First-principles data

| compound | space group | theory | effective mass of electrons [m_0] |
|---|---|---|---|
| Cs2AgCuBr4 | Fddd, No. 70 | r2SCAN+rVV10 | 0.36 |
| Ba3ZnSi2 | P21/c | r2SCAN meta-GGA | 2.40 |
| Ag2HgGeTeS3 | Cm | r2SCAN+rVV10 | 0.12 |
| SrVO2(PO4) | P2_1/c, No. 14 | r2SCAN meta-GGA | 13.00 |
| BaAg2SiSe4 | I222 | r2SCAN+rVV10 | 0.23 |
| Na2HgGaF8 | Cmmm, No. 65 | r2SCAN meta-GGA | 28.00 |
| Ca2IrH5 | I4mm | r2SCAN meta-GGA | 0.65 |
| Na2ErSbS4 | P2/m, No. 10 | r2SCAN meta-GGA | 0.42 |
| BiSb3Te3S3 | Cm, No. 8 | r2SCAN+rVV10 | 0.22 |
| PbBi2Po4 | R-3m, No. 166 | r2SCAN+rVV10 | 0.08 |
| Ac(OH)2Br | P21/m | r2SCAN meta-GGA | 0.34 |
| SrLaAgTe3 | Cmcm, No. 63 | r2SCAN+rVV10 | 0.77 |